Computed values

crystal, symmetry, functional, result
Pr4B4O11F2, No. 15, DFT (r2SCAN), electric field gradient (EFG) V_zz at fluorine nuclei -2.21 ×10²¹ V/m²; asymmetry parameter of the electric field gradient at F 0.51
NaC3O3N3H3Cl, No. 194, DFT (r2SCAN), electric field gradient (EFG) V_zz at chlorine nuclei -3.41 ×10²¹ V/m²; asymmetry parameter of the electric field gradient at Cl 0.00; size of the Cl NMR quadrupolar coupling C_Q 6.73 MHz; highest zero-field quadrupole resonance frequency of the Cl nuclei 3.37 MHz
Ag3Te2S, Cmcm, r²SCAN+rVV10, electric field gradient (EFG) V_zz at tellurium nuclei 52.4 ×10²¹ V/m²; asymmetry parameter of the electric field gradient at Te 0.27; electric field gradient (EFG) V_zz at sulfur nuclei -1.23 ×10²¹ V/m²; asymmetry parameter of the electric field gradient at S 0.91; size of the S NMR quadrupolar coupling C_Q 2.06 MHz; highest zero-field quadrupole resonance frequency of the S nuclei 1.16 MHz
perovskite TlMnF3, -, r²SCAN+U, electric field gradient (EFG) V_zz at thallium nuclei 0.00 ×10²¹ V/m²; electric field gradient (EFG) V_zz at manganese nuclei 0.00 ×10²¹ V/m²; electric field gradient (EFG) V_zz at fluorine nuclei 5.70 ×10²¹ V/m²; asymmetry parameter of the electric field gradient at F 0.00
PdAg3, No. 139, DFT (r2SCAN), electric field gradient (EFG) V_zz at palladium nuclei 0.62 ×10²¹ V/m²; asymmetry parameter of the electric field gradient at Pd 0.00; size of the Pd NMR quadrupolar coupling C_Q 9.84 MHz; highest zero-field quadrupole resonance frequency of the Pd nuclei 2.95 MHz
Sr5Si2N6, No. 15, DFT (r2SCAN), electric field gradient (EFG) V_zz at silicon nuclei 3.09 ×10²¹ V/m²; asymmetry parameter of the electric field gradient at Si 0.69
Au5In4Ge, No. 1, DFT (r2SCAN), electric field gradient (EFG) V_zz at germanium nuclei 3.27 ×10²¹ V/m²; asymmetry parameter of the electric field gradient at Ge 0.44; size of the Ge NMR quadrupolar coupling C_Q 15.5 MHz; highest zero-field quadrupole resonance frequency of the Ge nuclei 2.55 MHz
ScPt4ZnGa2, No. 123, DFT (r2SCAN), electric field gradient (EFG) V_zz at scandium nuclei 0.24 ×10²¹ V/m²; asymmetry parameter of the electric field gradient at Sc 0.00; size of the Sc NMR quadrupolar coupling C_Q 1.27 MHz; highest zero-field quadrupole resonance frequency of the Sc nuclei 0.273 MHz; electric field gradient (EFG) V_zz at zinc nuclei 1.58 ×10²¹ V/m²; asymmetry parameter of the electric field gradient at Zn 0.00
UO2F2, No. 166, r²SCAN+rVV10, electric field gradient (EFG) V_zz at uranium nuclei 91.5 ×10²¹ V/m²; asymmetry parameter of the electric field gradient at U 0.00; electric field gradient (EFG) V_zz at oxygen nuclei -0.39 ×10²¹ V/m²; asymmetry parameter of the electric field gradient at O 0.00; size of the O NMR quadrupolar coupling C_Q 0.238 MHz; highest zero-field quadrupole resonance frequency of the O nuclei 0.072 MHz
Rb4FeSe4, No. 137, r²SCAN+rVV10, electric field gradient (EFG) V_zz at selenium nuclei 19.0 ×10²¹ V/m²; asymmetry parameter of the electric field gradient at Se 0.44
LuBr3, No. 148, r²SCAN+rVV10, electric field gradient (EFG) V_zz at lutetium nuclei 0.60 ×10²¹ V/m²; asymmetry parameter of the electric field gradient at Lu 0.00; size of the Lu NMR quadrupolar coupling C_Q 50.2 MHz; highest zero-field quadrupole resonance frequency of the Lu nuclei 10.8 MHz; electric field gradient (EFG) V_zz at bromine nuclei -11.3 ×10²¹ V/m²; asymmetry parameter of the electric field gradient at Br 0.19
Sc3Ni2Al, No. 123, DFT (r2SCAN), electric field gradient (EFG) V_zz at aluminum nuclei -1.07 ×10²¹ V/m²; asymmetry parameter of the electric field gradient at Al 0.00; size of the Al NMR quadrupolar coupling C_Q 3.80 MHz; highest zero-field quadrupole resonance frequency of the Al nuclei 1.14 MHz
Ti2Fe3Ge, P63/mmc, DFT (r2SCAN), electric field gradient (EFG) V_zz at titanium nuclei -1.66 ×10²¹ V/m²; asymmetry parameter of the electric field gradient at Ti 0.00; size of the Ti NMR quadrupolar coupling C_Q 9.91 MHz; highest zero-field quadrupole resonance frequency of the Ti nuclei 2.12 MHz; electric field gradient (EFG) V_zz at iron nuclei -5.56 ×10²¹ V/m²; asymmetry parameter of the electric field gradient at Fe 0.30
Ta4ZnAlC2, No. 187, DFT (r2SCAN), electric field gradient (EFG) V_zz at zinc nuclei -7.86 ×10²¹ V/m²; asymmetry parameter of the electric field gradient at Zn 0.00; size of the Zn NMR quadrupolar coupling C_Q 23.2 MHz; highest zero-field quadrupole resonance frequency of the Zn nuclei 6.96 MHz; electric field gradient (EFG) V_zz at aluminum nuclei -4.05 ×10²¹ V/m²; asymmetry parameter of the electric field gradient at Al 0.00
CuZnPu2O8, No. 65, r²SCAN+U, electric field gradient (EFG) V_zz at copper nuclei 12.4 ×10²¹ V/m²; asymmetry parameter of the electric field gradient at Cu 0.35; size of the Cu NMR quadrupolar coupling C_Q 66.0 MHz; highest zero-field quadrupole resonance frequency of the Cu nuclei 33.7 MHz; electric field gradient (EFG) V_zz at zinc nuclei -12.6 ×10²¹ V/m²; asymmetry parameter of the electric field gradient at Zn 0.15
NiRu3Sb8, P2/m, DFT (r2SCAN), electric field gradient (EFG) V_zz at nickel nuclei 2.38 ×10²¹ V/m²; asymmetry parameter of the electric field gradient at Ni 0.07; size of the Ni NMR quadrupolar coupling C_Q 9.34 MHz; highest zero-field quadrupole resonance frequency of the Ni nuclei 4.67 MHz
ordered Cu2In0.5Ga0.5, No. 12, DFT (r2SCAN), electric field gradient (EFG) V_zz at indium nuclei -16.1 ×10²¹ V/m²; asymmetry parameter of the electric field gradient at In 0.75; size of the In NMR quadrupolar coupling C_Q 300 MHz; highest zero-field quadrupole resonance frequency of the In nuclei 47.7 MHz; electric field gradient (EFG) V_zz at gallium nuclei -10.3 ×10²¹ V/m²; asymmetry parameter of the electric field gradient at Ga 0.86
Cs3NaNp2Te6, C2/m, r²SCAN+rVV10, electric field gradient (EFG) V_zz at sodium nuclei 0.198 ×10²¹ V/m²; asymmetry parameter of the electric field gradient at Na 0.69; size of the Na NMR quadrupolar coupling C_Q 0.498 MHz; highest zero-field quadrupole resonance frequency of the Na nuclei 0.268 MHz
Ca2V2O7, No. 12, DFT (r2SCAN), electric field gradient (EFG) V_zz at calcium nuclei 2.43 ×10²¹ V/m²; asymmetry parameter of the electric field gradient at Ca 0.69; size of the Ca NMR quadrupolar coupling C_Q 2.40 MHz; highest zero-field quadrupole resonance frequency of the Ca nuclei 0.488 MHz; electric field gradient (EFG) V_zz at vanadium nuclei 4.43 ×10²¹ V/m²; asymmetry parameter of the electric field gradient at V 0.32
CoMnS4, No. 14, DFT (r2SCAN), electric field gradient (EFG) V_zz at cobalt nuclei -2.55 ×10²¹ V/m²; asymmetry parameter of the electric field gradient at Co 0.85; size of the Co NMR quadrupolar coupling C_Q 25.9 MHz; highest zero-field quadrupole resonance frequency of the Co nuclei 5.13 MHz; electric field gradient (EFG) V_zz at manganese nuclei -4.93 ×10²¹ V/m²; asymmetry parameter of the electric field gradient at Mn 0.54
PbMnIn4S8, R3m, DFT (r2SCAN), electric field gradient (EFG) V_zz at lead nuclei 15.9 ×10²¹ V/m²; asymmetry parameter of the electric field gradient at Pb 0.00; electric field gradient (EFG) V_zz at manganese nuclei -0.33 ×10²¹ V/m²; asymmetry parameter of the electric field gradient at Mn 0.00; size of the Mn NMR quadrupolar coupling C_Q 2.61 MHz; highest zero-field quadrupole resonance frequency of the Mn nuclei 0.783 MHz
Sc4GaC2Sb, No. 187, DFT (r2SCAN), electric field gradient (EFG) V_zz at gallium nuclei -19.9 ×10²¹ V/m²; asymmetry parameter of the electric field gradient at Ga 0.00; size of the Ga NMR quadrupolar coupling C_Q 82.4 MHz; highest zero-field quadrupole resonance frequency of the Ga nuclei 41.2 MHz; electric field gradient (EFG) V_zz at carbon nuclei 0.46 ×10²¹ V/m²; asymmetry parameter of the electric field gradient at C 0.00
ordered CaRh2Sb1.5As0.5, No. 115, DFT (r2SCAN), electric field gradient (EFG) V_zz at calcium nuclei 0.69 ×10²¹ V/m²; asymmetry parameter of the electric field gradient at Ca 0.56; size of the Ca NMR quadrupolar coupling C_Q 0.677 MHz; highest zero-field quadrupole resonance frequency of the Ca nuclei 0.140 MHz; electric field gradient (EFG) V_zz at arsenic nuclei -9.81 ×10²¹ V/m²; asymmetry parameter of the electric field gradient at As 0.00
ScCdSn, No. 65, DFT (r2SCAN), electric field gradient (EFG) V_zz at scandium nuclei 0.45 ×10²¹ V/m²; asymmetry parameter of the electric field gradient at Sc 0.13; size of the Sc NMR quadrupolar coupling C_Q 2.40 MHz; highest zero-field quadrupole resonance frequency of the Sc nuclei 0.514 MHz; electric field gradient (EFG) V_zz at tin nuclei 20.9 ×10²¹ V/m²; asymmetry parameter of the electric field gradient at Sn 0.46
YNiAl, No. 62, DFT (r2SCAN), electric field gradient (EFG) V_zz at aluminum nuclei -1.20 ×10²¹ V/m²; asymmetry parameter of the electric field gradient at Al 0.39; size of the Al NMR quadrupolar coupling C_Q 4.26 MHz; highest zero-field quadrupole resonance frequency of the Al nuclei 1.24 MHz
SrMgF4, No. 63, DFT (r2SCAN), electric field gradient (EFG) V_zz at strontium nuclei 8.58 ×10²¹ V/m²; asymmetry parameter of the electric field gradient at Sr 0.56; size of the Sr NMR quadrupolar coupling C_Q 63.3 MHz; highest zero-field quadrupole resonance frequency of the Sr nuclei 10.3 MHz; electric field gradient (EFG) V_zz at magnesium nuclei 1.02 ×10²¹ V/m²; asymmetry parameter of the electric field gradient at Mg 0.01
LaSnBi3, No. 57, r²SCAN+rVV10, electric field gradient (EFG) V_zz at lanthanum nuclei -1.79 ×10²¹ V/m²; asymmetry parameter of the electric field gradient at La 0.87; size of the La NMR quadrupolar coupling C_Q 8.91 MHz; highest zero-field quadrupole resonance frequency of the La nuclei 1.76 MHz; electric field gradient (EFG) V_zz at tin nuclei -7.31 ×10²¹ V/m²; asymmetry parameter of the electric field gradient at Sn 0.88
YFeC, No. 131, DFT (r2SCAN), electric field gradient (EFG) V_zz at yttrium nuclei -5.35 ×10²¹ V/m²; asymmetry parameter of the electric field gradient at Y 0.00; electric field gradient (EFG) V_zz at iron nuclei -15.5 ×10²¹ V/m²; asymmetry parameter of the electric field gradient at Fe 0.02; electric field gradient (EFG) V_zz at carbon nuclei -2.52 ×10²¹ V/m²; asymmetry parameter of the electric field gradient at C 0.17
Y2Ni2Si2C, No. 12, DFT (r2SCAN), electric field gradient (EFG) V_zz at yttrium nuclei 3.82 ×10²¹ V/m²; asymmetry parameter of the electric field gradient at Y 0.41; electric field gradient (EFG) V_zz at nickel nuclei -2.51 ×10²¹ V/m²; asymmetry parameter of the electric field gradient at Ni 0.64; size of the Ni NMR quadrupolar coupling C_Q 9.82 MHz; highest zero-field quadrupole resonance frequency of the Ni nuclei 5.23 MHz
Hg3ZrSe2Br6, No. 164, r²SCAN+rVV10, electric field gradient (EFG) V_zz at zirconium nuclei 0.62 ×10²¹ V/m²; asymmetry parameter of the electric field gradient at Zr 0.00; size of the Zr NMR quadrupolar coupling C_Q 2.66 MHz; highest zero-field quadrupole resonance frequency of the Zr nuclei 0.798 MHz; electric field gradient (EFG) V_zz at selenium nuclei -13.4 ×10²¹ V/m²; asymmetry parameter of the electric field gradient at Se 0.00
Zr3AgC, No. 63, DFT (r2SCAN), electric field gradient (EFG) V_zz at silver nuclei 7.83 ×10²¹ V/m²; asymmetry parameter of the electric field gradient at Ag 0.42; electric field gradient (EFG) V_zz at carbon nuclei 0.41 ×10²¹ V/m²; asymmetry parameter of the electric field gradient at C 0.16
antiperovskite Mn3CuN, Pm-3m, DFT (r2SCAN), electric field gradient (EFG) V_zz at manganese nuclei -5.70 ×10²¹ V/m²; asymmetry parameter of the electric field gradient at Mn 0.00; size of the Mn NMR quadrupolar coupling C_Q 45.5 MHz; highest zero-field quadrupole resonance frequency of the Mn nuclei 13.6 MHz; electric field gradient (EFG) V_zz at copper nuclei 0.00 ×10²¹ V/m²; electric field gradient (EFG) V_zz at nitrogen nuclei 0.00 ×10²¹ V/m²